amorphous In-Zn oxide (In:Zn = 1:5), Zn atom (with a share of the trapped electrons; neighbours O at 1.95 and 2.00 Å; nearest metal Zn at 2.37 Å; 4.43 Å from the defect) at interstitial H (charge -1; as a hydroxyl; nearest metals Zn at 2.4 Å, Zn at 2.5 Å, Zn at 2.7 Å, Zn at 2.8 Å and Zn at 2.8 Å) | r2SCAN (remark: a learned potential made the glass; it may ionize in a larger cell; metals trap two of the electrons, and in HSE06 such forms are almost never as stable as charge +1) | gain of s electrons in the atom's sphere (relative to the same atom without the defect): 0.18
amorphous oxide of Ga and Zn in the atomic ratio 1:2, Ga atom (with a share of the trapped electrons; neighbours O at 1.98, 1.98 and 2.12 Å; nearest metal Ga at 3.11 Å; 2.49 Å from the defect) at interstitial H (charge -1; as a hydroxyl; nearest metals Zn at 2.5 Å, Ga at 2.5 Å, Zn at 2.6 Å, Ga at 2.7 Å and Zn at 2.8 Å) | r2SCAN (remark: a learned potential made the glass; it may ionize in a larger cell; metals trap two of the electrons, and in HSE06 such forms are almost never as stable as charge +1) | gain of s electrons in the atom's sphere (relative to the same atom without the defect): 0.26
amorphous Ga2O3, Ga atom (with a share of the trapped electrons; neighbours O at 1.95, 1.97 and 1.98 Å; nearest metal Ga at 2.47 Å; 2.58 Å from the defect) at interstitial H (charge -1; as a hydroxyl; nearest metals Ga at 2.4 Å, Ga at 2.4 Å, Ga at 2.6 Å, Ga at 2.6 Å and Ga at 2.6 Å) | r2SCAN (remark: a learned potential made the glass; metals trap two of the electrons; includes a lasting rearrangement of the glass) | gain of s electrons in the atom's sphere (relative to the same atom without the defect): 0.12
amorphous In-Ga-Zn-O (In:Ga:Zn = 4:1:1), In atom (with a share of the trapped electrons; neighbours O at 2.16, 2.18, 2.30 and 2.50 Å; nearest metal Ga at 2.78 Å; 3.07 Å from the defect) at an O vacancy holding one H (charge -1; as H on metal; the missing O was bonded to 3 In; nearest metals In at 2.0 Å, In at 2.1 Å, In at 2.3 Å, In at 3.1 Å and In at 3.3 Å) | r2SCAN (remark: a learned potential made the glass; metals trap two of the electrons, and in HSE06 such forms are almost never as stable as charge +1; includes a lasting rearrangement of the glass) | gain of s electrons in the atom's sphere (relative to the same atom without the defect): 0.15